Relaxed structures from a DFT study of Sn on In's site at the P core of the 30° Shockley partial in InP (F-43m)

They can include metastable forms and reference structures, such as a clean host or a free molecule. Learned potentials proposed many of the starting structures, and made any amorphous part.

The defect in the dipole's cell (In287P288Sn, charge -1), relaxed in r2SCAN:
576
Lattice="22.3452 -20.4671 0.9988 21.172 20.4671 -0.9253 0 0 16.707" pbc="T T T"
P 13.009 9.786 -0.4
In 27.556 7.231 -0.253
P 27.523 9.787 -0.254
In 15.437 10.631 -0.271
In 29.916 10.674 -0.342
P 17.897 6.386 -0.226
P 25.15 6.378 -0.193
In 20.316 7.229 -0.189
P 20.291 9.785 -0.203
In 22.706 10.637 -0.199
P 15.468 13.192 -0.243
P 22.713 13.193 -0.157
In 17.893 14.042 -0.165
In 25.123 14.053 -0.197
In 25.223 3.823 -0.134
P 17.963 16.599 -0.069
P 25.162 16.606 -0.108
In 15.739 0.44 0.014
In 22.943 0.415 0.022
In 20.389 17.467 -0.043
P 13.337 -0.432 0.083
In 27.997 -2.982 0.235
In 13.463 -3.009 0.263
P 30.531 -7.236 0.395
In 11.141 -6.413 0.44
P 11.094 -3.876 0.417
P 32.975 -3.745 0.371
In 32.949 -6.325 0.487
P 8.739 -7.253 0.62
In 6.392 -2.978 0.744
In 35.415 -2.929 0.854
P 6.557 -0.427 0.939
In 4.184 0.435 0.984
P 42.942 -0.443 1.129
In 40.556 0.426 1.184
P 35.616 -0.397 1.286
P 4.427 2.99 1.259
In 6.88 3.804 1.335
P 6.93 6.372 1.439
In 35.926 3.887 1.522
P 35.972 6.438 1.559
In 9.363 7.194 1.621
P 33.521 3.128 1.691
In 31.149 7.301 1.703
P 31.13 9.847 1.729
In 11.796 10.669 1.668
P 9.817 -0.552 1.798
P 11.893 2.897 1.758
P 14.24 6.368 1.77
P 28.766 6.392 1.829
P 16.655 9.781 1.827
In 26.318 10.637 1.841
In 14.318 3.809 1.859
In 28.829 3.831 1.89
P 21.528 6.377 1.906
In 16.666 7.221 1.853
In 23.94 7.227 1.895
P 23.909 9.783 1.887
In 19.077 10.633 1.884
P 19.098 13.191 1.925
P 26.312 13.191 1.882
In 21.516 14.049 1.94
P 31.263 -0.456 1.98
P 19.184 2.976 1.953
P 26.43 2.97 1.958
In 21.598 3.821 1.968
P 21.579 16.607 2.037
In 23.996 17.478 2.004
P 16.91 -0.427 2.134
P 24.177 -0.444 2.106
Sn 12.072 0.365 2.148
In 19.32 0.424 2.108
In 26.577 0.416 2.071
P 19.528 -17.481 2.305
In 21.938 -16.621 2.263
P 22.008 -14.062 2.343
P 19.586 -7.238 2.349
In 21.997 -6.395 2.337
P 21.93 -3.839 2.256
In 17.076 -2.981 2.274
In 24.344 -2.995 2.268
In 33.506 0.662 2.335
In 17.202 -13.19 2.398
In 24.425 -13.213 2.355
P 24.448 -10.653 2.377
P 17.203 -10.635 2.42
In 19.612 -9.794 2.375
In 26.871 -9.815 2.425
P 26.859 -7.254 2.387
In 14.735 -6.386 2.425
P 14.674 -3.826 2.361
P 29.233 -3.843 2.357
In 31.652 -2.953 2.395
In 12.362 -9.77 2.542
In 29.281 -6.402 2.462
In 9.928 -2.973 2.532
P 31.731 -10.694 2.567
P 12.326 -7.211 2.553
P 34.164 -7.222 2.604
In 7.54 -6.414 2.725
In 36.599 -6.4 2.833
P 7.557 -3.872 2.807
P 36.658 -3.841 2.925
In 39.106 -3.01 3.026
P 3.016 -0.429 3.092
In 7.865 0.43 3.059
In 0.619 0.43 3.162
P 39.363 -0.461 3.252
In 36.975 0.372 3.358
P 8.107 2.963 3.457
P 37.099 2.956 3.572
P 10.59 6.304 3.735
In 34.771 7.286 3.654
In 10.561 3.719 3.788
In 32.381 3.992 3.806
P 32.345 6.521 3.794
In 13.002 7.211 3.841
P 13.009 9.785 3.777
In 29.927 10.667 3.835
In 27.559 7.241 3.919
P 27.526 9.796 3.922
In 15.434 10.636 3.906
P 15.459 13.2 3.933
P 15.539 2.976 3.984
P 30.037 2.969 3.964
In 17.965 3.824 4.031
In 25.22 3.823 4.038
P 17.892 6.378 3.954
P 25.154 6.38 3.98
In 20.312 7.225 3.989
P 20.29 9.782 3.973
In 22.705 10.636 3.979
P 22.716 13.194 4.021
In 17.886 14.044 4.015
In 25.127 14.054 3.986
In 30.123 0.389 4.107
P 22.817 2.969 4.063
P 17.95 16.601 4.119
P 25.179 16.613 4.078
In 20.375 17.468 4.134
P 27.734 -0.454 4.195
P 20.568 -0.437 4.183
In 15.684 0.432 4.209
In 22.966 0.416 4.178
P 23.139 -17.476 4.346
In 20.712 -2.989 4.332
P 13.237 -0.411 4.331
In 18.318 -16.63 4.402
In 25.565 -16.623 4.351
P 25.634 -14.061 4.445
In 20.8 -13.212 4.436
P 23.212 -7.247 4.433
In 18.372 -6.393 4.433
P 25.567 -3.852 4.375
P 18.308 -3.837 4.352
In 13.454 -2.994 4.445
In 27.985 -2.997 4.419
P 18.391 -14.066 4.473
In 28.061 -13.22 4.516
P 20.817 -10.651 4.461
P 28.094 -10.654 4.527
In 15.996 -9.791 4.514
In 23.231 -9.805 4.462
P 15.968 -7.239 4.492
In 25.632 -6.408 4.464
P 32.987 -3.733 4.545
P 13.592 -10.635 4.595
In 30.522 -9.804 4.635
P 30.534 -7.229 4.571
In 11.115 -6.355 4.657
In 32.952 -6.317 4.662
P 11.05 -3.776 4.688
P 8.733 -7.252 4.804
In 6.422 -3.001 4.935
In 35.453 -2.971 5.024
P 6.663 -0.443 5.14
In 33.586 0.655 5.133
In 4.25 0.43 5.185
P 42.901 -0.439 5.297
In 40.507 0.427 5.376
P 4.433 2.988 5.442
P 35.828 -0.472 5.487
In 6.869 3.832 5.531
P 6.928 6.392 5.618
In 35.951 3.896 5.673
P 35.978 6.444 5.725
In 9.367 7.197 5.798
In 11.796 10.671 5.844
P 11.836 2.89 5.943
P 33.563 3.106 5.863
In 31.141 7.301 5.903
P 31.129 9.842 5.914
In 14.271 3.792 6.044
In 28.817 3.832 6.031
P 14.232 6.358 5.952
P 28.759 6.391 6.001
In 16.659 7.216 6.031
P 16.651 9.777 6.001
In 26.315 10.626 6.021
P 19.198 2.976 6.128
P 26.421 2.969 6.13
In 21.609 3.823 6.145
P 21.531 6.377 6.08
In 23.943 7.224 6.069
P 23.906 9.778 6.063
In 19.074 10.627 6.06
P 19.096 13.185 6.098
P 26.301 13.178 6.067
In 21.512 14.046 6.115
P 31.465 -0.384 6.184
P 21.571 16.604 6.207
In 23.985 17.478 6.181
P 16.975 -0.438 6.257
P 24.151 -0.449 6.288
In 19.368 0.425 6.255
In 26.54 0.414 6.267
In 21.929 -16.62 6.44
P 21.926 -3.841 6.432
In 17.102 -2.992 6.435
In 24.339 -2.999 6.446
P 19.516 -17.48 6.481
P 22.004 -14.06 6.52
In 24.422 -13.208 6.532
P 19.583 -7.238 6.525
In 21.995 -6.396 6.514
P 14.711 -3.852 6.501
P 29.258 -3.82 6.531
In 17.207 -13.188 6.57
P 17.204 -10.635 6.596
P 24.448 -10.647 6.555
In 19.612 -9.793 6.55
In 26.873 -9.807 6.608
P 26.867 -7.244 6.566
In 14.756 -6.409 6.584
In 29.291 -6.383 6.639
In 31.68 -2.908 6.572
In 12.062 0.399 6.55
P 31.731 -10.692 6.742
In 12.378 -9.828 6.692
P 12.364 -7.283 6.677
P 34.161 -7.221 6.78
In 7.531 -6.444 6.918
In 9.923 -3.104 6.917
In 36.595 -6.403 7.02
P 7.523 -3.902 7.025
P 36.644 -3.846 7.13
In 39.083 -2.993 7.21
P 2.992 -0.428 7.242
In 0.602 0.434 7.307
In 7.652 0.435 7.349
P 39.301 -0.44 7.456
In 36.912 0.457 7.603
P 8.086 2.96 7.632
P 9.923 -0.639 7.771
P 37.095 3.013 7.761
In 34.767 7.264 7.831
P 10.577 6.316 7.919
In 10.558 3.733 7.975
In 32.363 3.901 7.955
P 32.353 6.453 7.961
In 12.995 7.213 8.019
P 13.006 9.787 7.953
In 29.913 10.647 8.017
P 15.561 2.975 8.145
P 29.997 2.997 8.131
P 17.9 6.388 8.129
In 27.554 7.221 8.1
P 27.518 9.776 8.1
In 15.434 10.63 8.083
P 15.464 13.191 8.109
In 30.173 0.45 8.214
P 22.821 2.968 8.243
In 17.974 3.836 8.199
In 25.225 3.82 8.218
P 25.148 6.375 8.159
In 20.319 7.229 8.164
P 20.288 9.784 8.151
In 22.703 10.633 8.156
P 22.704 13.188 8.2
In 17.888 14.041 8.187
In 25.113 14.043 8.168
P 27.779 -0.438 8.344
P 17.953 16.598 8.282
P 25.137 16.595 8.26
In 20.375 17.468 8.307
P 13.525 -0.491 8.439
P 20.559 -0.435 8.369
In 15.858 0.438 8.361
In 22.957 0.414 8.366
P 23.133 -17.474 8.521
In 25.559 -16.619 8.532
P 18.309 -3.838 8.532
In 20.711 -2.987 8.51
In 18.327 -16.615 8.585
P 25.632 -14.059 8.62
In 20.8 -13.204 8.614
P 20.817 -10.644 8.639
In 23.232 -9.799 8.64
P 23.213 -7.24 8.61
In 18.37 -6.394 8.612
In 25.634 -6.4 8.641
P 25.574 -3.842 8.551
In 13.544 -3.048 8.619
In 27.995 -2.984 8.589
P 18.391 -14.054 8.653
In 28.063 -13.228 8.707
P 28.093 -10.66 8.709
In 15.99 -9.801 8.692
P 15.966 -7.246 8.671
P 30.53 -7.232 8.749
P 32.974 -3.742 8.725
P 13.587 -10.654 8.776
In 30.519 -9.807 8.812
In 11.181 -6.573 8.817
In 32.949 -6.323 8.84
P 11.227 -4.062 8.834
P 8.74 -7.281 8.984
In 6.359 -2.993 9.133
In 35.415 -2.926 9.206
P 6.428 -0.444 9.374
In 4.087 0.452 9.397
P 42.92 -0.441 9.459
In 40.538 0.429 9.524
P 35.618 -0.394 9.636
P 4.41 2.996 9.629
In 6.873 3.794 9.731
P 6.927 6.364 9.807
In 35.925 3.887 9.876
P 35.968 6.438 9.915
P 9.994 -0.657 10.02
P 33.52 3.127 10.045
In 9.359 7.199 9.984
In 11.794 10.671 10.022
P 11.9 2.906 10.087
P 14.249 6.38 10.121
In 31.146 7.283 10.058
P 31.133 9.825 10.085
In 14.304 3.82 10.204
In 28.827 3.823 10.244
P 28.762 6.382 10.183
In 16.671 7.229 10.207
In 23.945 7.228 10.248
P 16.655 9.786 10.181
P 23.91 9.783 10.24
In 19.076 10.633 10.238
In 26.32 10.634 10.196
P 26.316 13.186 10.238
P 31.262 -0.456 10.335
P 19.199 2.98 10.303
P 26.428 2.967 10.313
In 21.608 3.827 10.32
P 21.534 6.381 10.258
P 19.089 13.19 10.278
In 21.505 14.045 10.296
In 26.573 0.412 10.427
P 21.55 16.6 10.39
In 23.961 17.471 10.366
P 17.002 -0.433 10.481
P 24.172 -0.443 10.464
In 12.27 0.381 10.475
In 19.383 0.43 10.461
In 21.929 -16.616 10.617
P 21.927 -3.836 10.612
In 17.119 -2.987 10.624
In 24.341 -2.994 10.623
P 19.52 -17.479 10.658
P 22.002 -14.057 10.696
In 24.421 -13.209 10.71
P 24.444 -10.649 10.732
In 19.608 -9.792 10.729
P 26.857 -7.253 10.744
P 19.581 -7.235 10.706
In 21.993 -6.392 10.692
P 14.739 -3.867 10.713
P 29.231 -3.843 10.711
In 31.651 -2.953 10.75
In 33.507 0.66 10.689
In 17.199 -13.189 10.753
P 17.199 -10.633 10.778
In 26.869 -9.814 10.788
In 14.765 -6.419 10.774
In 29.279 -6.402 10.818
P 31.728 -10.69 10.922
In 12.389 -9.86 10.896
P 12.388 -7.326 10.908
In 9.993 -3.12 10.851
P 34.162 -7.22 10.957
In 7.546 -6.417 11.088
In 36.597 -6.399 11.185
P 7.571 -3.872 11.17
P 36.654 -3.84 11.278
In 39.101 -3.008 11.38
In 7.885 0.333 11.401
P 2.901 -0.438 11.454
In 0.536 0.44 11.515
P 39.361 -0.459 11.603
In 36.973 0.373 11.711
P 8.157 2.889 11.794
P 37.094 2.958 11.929
In 34.775 7.274 12.023
In 10.604 3.714 12.124
P 10.591 6.305 12.086
P 13.009 9.789 12.129
In 32.38 3.988 12.162
P 32.345 6.516 12.152
In 13.002 7.215 12.189
In 29.925 10.658 12.186
P 15.556 2.979 12.319
P 30.036 2.967 12.32
P 17.901 6.385 12.305
P 25.153 6.378 12.335
In 20.319 7.229 12.341
In 27.558 7.237 12.274
P 20.292 9.784 12.327
P 27.525 9.789 12.276
In 15.433 10.639 12.259
In 22.706 10.635 12.332
P 15.456 13.202 12.287
In 25.123 14.051 12.337
P 22.817 2.97 12.419
In 17.97 3.83 12.375
In 25.219 3.822 12.393
P 22.713 13.19 12.372
In 17.882 14.044 12.37
P 25.166 16.602 12.42
In 15.759 0.431 12.533
In 22.968 0.418 12.545
In 30.121 0.387 12.463
P 17.941 16.601 12.475
In 20.363 17.468 12.493
P 13.389 -0.452 12.616
P 27.731 -0.454 12.552
P 20.572 -0.433 12.565
P 23.121 -17.471 12.702
In 25.549 -16.613 12.718
P 18.314 -3.833 12.726
P 25.563 -3.849 12.731
In 20.716 -2.985 12.695
In 18.312 -16.626 12.757
P 18.386 -14.062 12.83
P 25.629 -14.054 12.801
In 20.796 -13.208 12.791
P 20.811 -10.647 12.817
In 23.227 -9.802 12.817
P 23.207 -7.243 12.789
In 18.373 -6.389 12.797
In 25.628 -6.405 12.82
In 13.498 -3.007 12.773
In 27.983 -2.997 12.774
In 28.065 -13.235 12.888
P 28.095 -10.665 12.886
In 15.996 -9.79 12.879
P 15.97 -7.237 12.868
P 30.533 -7.232 12.926
P 32.987 -3.734 12.9
P 13.599 -10.651 12.981
In 30.521 -9.808 12.994
In 11.159 -6.448 12.972
In 32.952 -6.318 13.017
P 11.141 -3.914 12.963
P 8.748 -7.266 13.153
In 6.395 -2.964 13.285
In 35.453 -2.972 13.379
P 6.532 -0.422 13.457
In 4.168 0.431 13.509
In 33.589 0.653 13.488
P 42.874 -0.439 13.67
In 40.487 0.427 13.739
P 35.833 -0.473 13.843
P 4.429 2.983 13.789
In 6.902 3.749 13.877
In 35.95 3.896 14.035
P 6.939 6.333 13.97
P 35.978 6.445 14.098
P 9.788 -0.586 14.18
P 33.563 3.104 14.22
In 9.367 7.18 14.152
In 11.794 10.666 14.198
P 11.895 2.914 14.268
P 14.249 6.379 14.296
In 31.142 7.305 14.258
P 31.13 9.847 14.269
In 14.296 3.818 14.376
In 28.816 3.834 14.387
P 21.533 6.378 14.436
P 28.76 6.393 14.357
In 16.671 7.229 14.38
In 23.944 7.227 14.424
P 16.657 9.788 14.354
P 23.911 9.782 14.417
In 19.079 10.633 14.413
In 26.319 10.635 14.373
P 26.314 13.187 14.412
P 31.467 -0.385 14.538
P 19.194 2.978 14.481
P 26.42 2.97 14.486
In 21.605 3.823 14.499
P 19.098 13.19 14.451
In 21.514 14.048 14.468
In 23.987 17.476 14.525
P 16.948 -0.427 14.649
In 12.037 0.364 14.65
In 19.347 0.427 14.634
In 26.539 0.416 14.626
P 21.573 16.604 14.559
P 24.149 -0.446 14.654
P 19.507 -17.48 14.836
In 21.92 -16.617 14.797
P 21.924 -3.838 14.797
In 17.09 -2.98 14.802
In 24.337 -2.997 14.805
P 22 -14.057 14.874
In 17.206 -13.185 14.931
In 24.418 -13.206 14.888
P 24.447 -10.645 14.908
In 19.61 -9.79 14.91
P 19.581 -7.234 14.89
P 26.868 -7.244 14.918
In 21.992 -6.394 14.873
P 14.695 -3.827 14.884
P 29.259 -3.82 14.885
In 31.68 -2.909 14.926
P 17.202 -10.63 14.962
In 26.872 -9.807 14.96
In 14.747 -6.385 14.952
In 29.291 -6.384 14.993
In 9.928 -2.951 15.037
P 31.731 -10.705 15.098
In 12.376 -9.809 15.069
P 12.358 -7.265 15.064
P 34.16 -7.225 15.134
In 7.542 -6.409 15.254
P 7.556 -3.873 15.341
In 36.594 -6.405 15.376
P 36.643 -3.847 15.486
In 39.083 -2.994 15.569
P 2.974 -0.432 15.598
In 7.926 0.331 15.61
In 0.594 0.435 15.673
P 39.303 -0.442 15.828
In 36.914 0.453 15.965
P 8.126 2.901 15.993
P 37.097 3.008 16.119
In 34.762 7.285 16.198
In 10.565 3.712 16.273
In 32.365 3.907 16.31
P 10.592 6.301 16.275
P 32.354 6.461 16.318
In 13.003 7.212 16.364
P 15.55 2.982 16.495
P 29.999 3.001 16.485
In 30.177 0.453 16.567
P 22.816 2.969 16.599
In 17.967 3.832 16.552
P 20.54 -0.433 16.742
P 27.784 -0.437 16.697
P 23.135 -17.473 16.87
In 18.328 -16.618 16.942
In 25.564 -16.62 16.876
P 18.293 -3.83 16.901
P 25.578 -3.842 16.905
In 20.7 -2.986 16.872
P 18.394 -14.057 17.009
P 25.634 -14.06 16.971
In 20.802 -13.206 16.971
In 28.069 -13.239 17.04
P 20.82 -10.646 16.993
In 23.234 -9.8 16.994
P 15.952 -7.228 17.041
P 23.217 -7.242 16.964
In 18.361 -6.387 16.974
In 25.636 -6.4 16.993
P 28.096 -10.668 17.054
In 15.984 -9.784 17.053
P 13.578 -10.626 17.156
In 30.52 -9.812 17.164
